* O6Pb2SbV (Amm2): LDA (remark: doubtful: it includes the strain energy of another functional's geometry) E_form -1.80 eV/atom
* ordered HgS0.5Se0.25Te0.25 (P3m1): PET-OMat-S (machine-learned potential) E_form -0.12 eV/atom
* Ca2NbO6Pb (P4/mmm): PBEsol E_form -2.21 eV/atom
* CsNaNb2O6 (P4/mmm): MACE-MPA-0 (machine-learned potential) E_form -2.43 eV/atom